Computed values

| Crystal | Case | Method | Peak kinetic energy of the most energetic secondary recoil for a primary recoil of 6.91 eV [eV] | Peak kinetic energy of the most energetic secondary recoil for a primary recoil of 8.29 eV [eV] | Peak kinetic energy of the most energetic secondary recoil for a primary recoil of 9.09 eV [eV] | Peak kinetic energy of the most energetic secondary recoil for a primary recoil of 9.95 eV [eV] |
|---|---|---|---|---|---|---|
| MoS2 | knocked-on sulfur atom, 2H stacking, CN = 3 (Mo), 150-atom cell, 0 K, cell parameters from r2SCAN+rVV10, launched about 3° from a bond line but away from the bonded atom, 98° off the nearest bond, 133° to c, miss distance 0.2 Å from the S atom 4.8 Å in front | r²SCAN molecular dynamics | 1.0 | 2.4 | 0.3 | 0.6 |